Calculated properties

Formula, Space group, Case, Functional, Remark, Result
monoclinic Ca3CuIrO6, C2/c, -, DFT (r2SCAN), -, maximum phonon wavenumber 662 1/cm; average phonon wavenumber 311 1/cm; Debye temperature from the mean lattice vibrational frequency 597 K; largest gap in the phonon spectrum 12 1/cm; zero-point energy (ZPE) 57.9 meV per atom; constant-volume specific heat capacity at 298 K 0.472 J g⁻¹ K⁻¹
Tl2Cu2NpS4, C2/m, -, DFT (r2SCAN), -, Tl RMS displacement per axis at 0 K 0.048 Å; Cu RMS displacement per axis at 0 K 0.053 Å; Np RMS displacement per axis at 0 K 0.031 Å; S RMS displacement per axis at 0 K 0.053 Å
SrCaF4, I41/amd, -, DFT (r2SCAN), -, constant-volume specific heat capacity at 298 K 0.654 J g⁻¹ K⁻¹
normal spinel Mg2TiO4, Fd-3m, -, DFT (r2SCAN), -, cell volume per atom 10 Å³/atom
triclinic BaCdP2O7, P-1, p-type conduction, r2SCAN with spin–orbit coupling, "The holes are so heavy that they may hop rather than move in bands, which the calculation assumes", thermopower at 600 K for a doping level of 1e+18 cm⁻³ 800 uV/K; thermopower at 600 K for a doping level of 1e+19 cm⁻³ 602 uV/K; thermopower at 600 K for a doping level of 1e+20 cm⁻³ 403 uV/K; thermopower at 600 K for a doping level of 1e+21 cm⁻³ 206 uV/K
sulvanite Cu3NbSe4, P-43m, holes, HSE06 with spin–orbit coupling, -, maximum S²σ/τ at 300 K for abs(S) ≥ 100 μV/K 11 ×10¹⁰ W/(m K² s)
tetragonal TaW7, P4/mmm, -, DFT (r2SCAN), -, average linear CTE at 1000 K 4.5 ppm/°C; average linear CTE at 1300 K 4.5 ppm/°C
TbWB4, Pbam, at 300 K, DFT (r2SCAN), -, lattice thermal conductivity 41 W/m-K; phonon thermal conductivity of the isotopically pure crystal 43 W/m-K; lattice thermal conductivity at a grain size of 100 nm 13 W/m-K; phononic thermal diffusivity 16 mm²/s; constant-volume heat capacity 2.57 MJ/(m³ K); heat-capacity-weighted relative anharmonic linewidth (% of phonon frequency) 0.35
rhombohedral GaAlSbAs, R3m, -, r2SCAN with spin–orbit coupling, "The undoped crystal's own electrons and holes change the coefficient by 10 μV/K or more up to 10¹⁹ per cm³ at 300 K, up to 10¹⁹ at 600 K and up to 10²⁰ at 900 K, and the second set's often at heavier doping and lower temperature too. Those values, of which some even have their sign reversed, hang on the gap, and on giving electrons and holes the same relaxation time. r2SCAN usually makes a gap too narrow. HSE06 gives these bands a gap of 0.04 eV", "intrinsic σ/τ along the a axis at 300 K 0.90 ×10¹⁸ per Ω m s; intrinsic σ/τ along the a axis at 600 K 2.7 ×10¹⁸ per Ω m s; intrinsic σ/τ along the a axis at 900 K 5.0 ×10¹⁸ per Ω m s; σc/τ (undoped, 300 K) 0.65 ×10¹⁸ per Ω m s; σc/τ (undoped, 600 K) 1.5 ×10¹⁸ per Ω m s; σc/τ (undoped, 900 K) 2.3 ×10¹⁸ per Ω m s"
cubic ScNi4Au, F-43m, -, DFT (r2SCAN), -, Sc RMS displacement per axis at 0 K 0.044 Å; Ni RMS displacement per axis at 0 K 0.041 Å; Au RMS displacement per axis at 0 K 0.032 Å
monoclinic Mg(VO)2(PO4)2, C2/m, 300 K, r2SCAN+U, -, "κL along a in a single 100 nm grain 4.5 W/m-K; single-grain lattice thermal conductivity κl (b axis, 100 nm grain) 6.9 W/m-K; single-grain lattice thermal conductivity κl (c axis, 100 nm grain) 5.6 W/m-K"
orthorhombic Ta3SiC, Cmcm, -, DFT (r2SCAN), -, s11(0 K) 3.87 1/TPa; s22(0 K) 4.34 1/TPa; s33(0 K) 2.63 1/TPa; s12(0 K) -1.80 1/TPa; s13(0 K) -0.80 1/TPa; s23(0 K) -0.82 1/TPa
Li5AlS4, P21/m, -, DFT (r2SCAN), -, "strongest infrared line wavenumber 398 1/cm; band strength A of the most intense IR absorption 737 km/mol; sum of infrared (IR) band intensities 4481 km/mol; ωLO,max 518 1/cm"
trigonal BaBi2O6, P-31m, -, DFT (r2SCAN), -, Fröhlich binding energy for holes 272 meV; electron Fröhlich polaron binding energy 93 meV
alpha-Y2Si2O7, -, -, DFT (r2SCAN), -, Fröhlich coupling constant α for electrons 2.95; polaron binding energy for electrons 184 meV; conduction-band polaron mass 1.2 m_0; Fröhlich polaron coupling constant for holes 14.2; average energy of the polar longitudinal-optic modes 60 meV
tetragonal MgBeSn2As4, I-4, p-type conduction, r2SCAN with spin–orbit coupling, "The undoped crystal's own electrons and holes change the coefficient by 10 μV/K or more up to 10¹⁸ per cm³ at 900 K, and the second set's often at heavier doping and lower temperature too. Those values hang on the gap, and on giving electrons and holes the same relaxation time. r2SCAN usually makes a gap too narrow. HSE06 gives these bands a gap of 1.20 eV", thermopower at 300 K for a doping level of 1e+18 cm⁻³ 433 uV/K; thermopower at 300 K for a doping level of 1e+19 cm⁻³ 253 uV/K; thermopower at 300 K for a doping level of 1e+20 cm⁻³ 114 uV/K; thermopower at 300 K for a doping level of 1e+21 cm⁻³ 43 uV/K